Simulation summary

Compound  Case  Theory  Remark  Result
clean (100) surface of TiN  MoF6 adsorbed on a full inhibitor layer of butylphosphonic acid (bound by BuPO3H2 → PC4H10O3* + ½ H2; 5.6 per nm²), surface cell area 1.78 nm²  r2SCAN+rVV10  the adsorbed precursor is ionized, so this holds only at about one per cell  shortest F–H distance between the molecule and an inhibitor (F in the molecule, H in the inhibitor) 2.32 Å; vertical position of the precursor's Mo atom relative to the topmost non-hydrogen atom of the unperturbed layer, positive above 2.6 Å; total Bader charge of the adsorbed molecule -0.62 e
amorphous Al2O3 with 7.2 OH/nm²  WF6 adsorbed on a full inhibitor layer of aniline (bound by aniline + OH* → C6H6N* + H2O; 4.5 per nm²), less one molecule per cell,, surface cell area 1.11 nm²  r2SCAN+rVV10  one patch of a glass that a learned potential made; the slab has a lower form  shortest F–H distance between the molecule and an inhibitor (F in the molecule, H in the inhibitor) 2.10 Å; nearest-neighbor distance from the molecule's F to surface H 1.79 Å; shortest W–N distance between the molecule and an inhibitor (W in the molecule, N in the inhibitor) 2.25 Å; vertical position of the precursor's W atom relative to the topmost non-hydrogen atom of the unperturbed layer, positive above -2.7 Å; total Bader charge of the adsorbed molecule -0.43 e